Computed values

According to PBEsol, WIn₆O₁₂ [R3̄, No. 148] (-1.5% (0001) biaxial strain) has a static dielectric constant of 35.7.
At the B1WC level, Zn₂Hg₃STe₄ [Cm, No. 8] shows a calculated direct band gap of 0.588 eV.
According to MACE-MPA-0 (machine-learned potential), TlLa₂NaTe₄ [P2/m, No. 10] has a lowest optical phonon frequency at Γ (imaginary shown as negative) of 32.18 cm-1.
According to SOGGA, CoPtNi₂ [P4/mmm, No. 123] has a formation energy per atom of -0.05 eV atom⁻¹.
At the PBEsol level, Ca2PtIn [P4/mmm] shows a calculated band gap of 0.00 eV.
According to r2SCAN+D3(BJ), LuYPAsO₈ [I4̄m2, No. 119] (remark: without LO-TO splitting) has a highest optical phonon frequency at Γ of 1056 cm-1.
At the optB88-vdW level, Au2PdIn [I4/mmm] shows a formation energy per atom of -0.25 eV atom⁻¹.
At the WC level, emplectite (BiCuS₂) (1.5 GPa) shows a calculated band gap of 0.56 eV. In experiments on BiCuS2 (Pnma) at ambient pressure, the band gap is 1.65 eV (approximate value).
According to r2SCAN-L, Cu3Co [Pmmm] has a D(E) averaged from about 0.2 eV below to about 0.2 eV above E_F of 0.720 states/eV per atom, a mean Fermi speed of 3.296 10⁵ m/s, a spin polarization around the Fermi energy of -58.17 % and a largest on-site spin moment of 1.671 μB.
At the r2SCAN-L level, CoTaGe [P4/nmm, No. 129] (ε_[001] = +0.75%, uniaxial) shows a D(E) averaged from about 0.2 eV below to about 0.2 eV above E_F of 0.415 states/eV per atom.
At the mTASK level, LaYMo2N6 [Pm] (-2.4% uniaxial strain along [001]) shows a calculated direct band gap of 1.943 eV.
According to PBEsol, HgTe [P4₂/mnm, No. 136] has a formation energy per atom of -0.10 eV atom⁻¹. In the lab, HgTe (F-43m) shows a formation enthalpy of -33.9 kJ/mol (298 K).
According to PET-MAD-S 1.6 (machine-learned potential), B2 AlPd (+1.2% (001) biaxial strain) has an energy relative to the unstrained structure of 1.431 meV atom⁻¹ and a mean biaxial stress (tension positive) of 1.346 GPa.
At the HSE06 level, Ga₂Ti₆C [P4/mmm, No. 123] shows a V/N of 15.0 Å³/atom.
At the vdW-DF3-opt2 level, BaPtGa2 [R-3m] shows a D(E) averaged from about 0.2 eV below to about 0.2 eV above E_F of 0.811 states/eV per atom and a mean Fermi speed of 4.461 10⁵ m/s.
At the r2SCAN+D4 level, CaBr2Cl2 [P-1] shows an ε_∞ (isotropic average) of 3.637 and a long-wavelength index of refraction (isotropic average) of 1.907.